Calculations on Al on Si's site next to F on O's site in ZrSiO4 (I41/amd) (charge -1, spin 1/2, about Cs symmetry, nucleus: O with 1 Si at 1.62 Å and 2 Zr at 2.14 to 2.27 Å, 2.27 Å from the atom with the most spin) with HSE06 yield a ¹⁷O principal hyperfine coupling constant (smallest in magnitude) of 0.24 MHz, a ¹⁷O principal hyperfine coupling constant (middle by magnitude) of 2.14 MHz, a principal component of A(¹⁷O) with the largest absolute value of 2.28 MHz and a core-polarisation term of the isotropic ¹⁷O HFCC of -0.05 MHz.

With B3LYP-D4/C-PCM, we obtain for the transition state in the aqueous cleavage of the Si-O bond of Si(CH3)3-OH (a cluster model of a low-k organosilicate) by water (3 further explicit waters, in pure water, direct path with no adduct; at this point: Si-O forms, Si-O breaks and 4 H transfers) a Si-O bond distance (bond to the leaving group) of 1.963 angstrom, an imag. freq. (abs. value) of 112 cm⁻¹, a bond-forming Si–O distance of 2.115 angstrom and an entering group–reaction centre–leaving group angle of 171 degrees.

With r2SCAN+rVV10 with HSE06 band edges, we obtain for Ru on Ga's site in GaAlSb2 (P-4m2) (an ordered alloy) a q_max (stable charge states) of 1 e and a lowest stable net charge of -1 e.

With rev-vdW-DF2, we obtain for CH3I* on Al/Cu-terminated η2-CuAl(001), Miller indices in the b < c < a setting (remark: this method missed its lab check) a chemisorption or physisorption energy (negative if bound) of -0.60 eV and an energy of formation from CH4(g), HI(g) and H2(g) of 0.06 eV.

Calculations on a Be substitutional next to a B substitutional in cubic diamond (C) (charge 0, spin 1/2, about Cs symmetry, nucleus: Be with 3 C at 1.60 to 1.68 Å and 1 B at 2.03 Å, part of the defect, 1.68 Å from the atom with the most spin) with HSE06 (remark: probably depends on the cell's size) yield a ⁹Be hyperfine tensor principal value of least absolute size of -3.73 MHz, a ⁹Be hyperfine eigenvalue with the intermediate magnitude of 6.47 MHz and a largest in absolute value of the three ⁹Be principal hyperfine couplings of 7.56 MHz.

With r2SCAN, we obtain for an O atom (bonded to 1 In and 4 Zn; 1.79 Å from the defect) at an O vacancy holding two H (charge +2; as one H on metal and a hydroxyl; the missing O was bonded to 2 In and 2 Zn; nearest metals Zn at 1.8 Å, In at 2.4 Å, In at 2.4 Å, Zn at 2.8 Å and Zn at 3.6 Å) in amorphous indium zinc oxide with an atomic In:Zn ratio of 1:5 (remark: such values missed their lab check; a learned potential made the glass; the sign means little, as η is near 1) an oxygen-17 quadrupolar coupling C_Q of -2.53 MHz and a quadrupole asymmetry parameter η of 0.94.

Calculations on a substitutional Mn impurity at the Sr site in cubic perovskite TiSrO3 with DD-RSH-CAM (remark: less sure for a partly filled d or f shell; the carriers may be the host's own; a charge may not be stable; this method missed its lab check) yield an E(+3/+1) - E_VBM of 1.01 eV and an E_CBM - E(+3/+1) of 3.26 eV.

With ωB97M-V without VV10//ωB97X-D3(BJ), we obtain for gaseous VCl3(OtBu) (name: (tert-butoxo)trichlorovanadium) (remark: not checked against measurements) an α_iso (static, electronic) of 20.2 Å³.

With PBE0-D3(BJ)/SMD//B3LYP-D4, we obtain for Si-N bond cleavage in Si(NH2)2(OH)-N(SiH3)2 (silicon nitride cluster model) by HO2⁻ in water, O-O bond of HO2⁻ retained (3 further explicit waters, etchant at 1 mol/L, an alternative to the lowest path found, associative path) (remark: this method missed its lab check; ωB97M-V's Si-N barriers are far below those from measured etch rates) a largest free energy barrier at 25 °C measured from the reactants or any preceding minimum of 65.5 kJ/mol.

Calculations on H in place of one Si atom 4.6 Å below the Si/Ti-terminated C54-TiSi2(131) surface (axes a < b < c, H sits at the side of the vacancy, whose formation is included) with RPBE on rescaled rev-vdW-DF2 geometries (remark: the same calculation in rev-vdW-DF2 missed its lab check on pure metals) yield an E_subst(H_Si) relative to ½ H2(g) and Si(s) of 2.19 eV.

With rev-vdW-DF2, we obtain for Cp adsorbed on Co/Si-terminated CoSi(100) precovered with 15.4 Si per nm² (1.17 nm² cell) a net charge of the adsorbed species by Bader analysis of -1.75 e, a change in surface work function after adsorption of -0.45 eV and an upper end of the adsorbate's harmonic vibrational spectrum of 3109 cm⁻¹.

With PBE0-D3(BJ)/SMD//B3LYP-D4, we obtain for the Si-N cleavage reaction in silicon nitride wet etching by aqueous H2PO4⁻ (model cluster Si(NH2)2(OH)-N(SiH3)2) (3 further explicit waters, etchant at 1 mol/L, associative path) (remark: this method missed its lab check) a ΔGRC relative to isolated reactants (T = 25 °C) of -6.5 kJ/mol, a ΔG‡(TS1) vs. separated reactants (Si–O formation, 25 °C) of 30.4 kJ/mol, a Gibbs energy change from the separated reactants to the first intermediate (adduct) at 25 °C of 24.6 kJ/mol, a ΔG of TS2 vs. separated reactants (H transfer, 25 °C) of 24.6 kJ/mol, a free energy of intermediate 2 (an adduct) with respect to the isolated reactants at 25 °C of -19.1 kJ/mol and a ΔG(TS3, H transfer) vs. separated reactants at 25 °C of 3.5 kJ/mol.